DFT results

We ran self-consistent phonons (a learned potential corrected by r²SCAN, on DFT's structure as the potential relaxed it when warm) on Pt2In3 (P3m1) (temperature: 300) and found that its lowest static frequency in the superlattice at 300 K by SCPH in a potential corrected to r2SCAN is 28 cm⁻¹, its static frequency of the softest mode that doubles the cell at 300 K by SCPH in a potential corrected to r2SCAN is 37 cm⁻¹, its static frequency of the lowest optical mode at Γ at 300 K by SCPH in a potential corrected to r2SCAN is 28 cm⁻¹, its anharmonicity σ, with zero-point motion, at 300 K by SCPH in a potential corrected to r2SCAN is 0.29, its volume at 300 K by SCPH in a potential corrected to r2SCAN is 20.44 Å³ per atom and its vibrational free energy at 300 K by SCPH in a potential corrected to r2SCAN is -58.2 meV per atom.
When Ba3AuO4 (Pmma) (temperature: 300) is calculated with self-consistent phonons (a learned potential corrected by r²SCAN+rVV10, on DFT's structure as the potential relaxed it when warm), the lowest static frequency in the superlattice at 300 K by SCPH in a potential corrected to r2SCAN is 30 cm⁻¹, the static frequency of the softest mode that doubles the cell at 300 K by SCPH in a potential corrected to r2SCAN is 30 cm⁻¹, the static frequency of the lowest optical mode at Γ at 300 K by SCPH in a potential corrected to r2SCAN is 47 cm⁻¹, the static frequency of the lowest optical mode at Γ, if it's polar, at 300 K by SCPH in a potential corrected to r2SCAN is 47 cm⁻¹, the anharmonicity σ, with zero-point motion, at 300 K by SCPH in a potential corrected to r2SCAN is 0.21 and the volume at 300 K by SCPH in a potential corrected to r2SCAN is 19.12 Å³ per atom.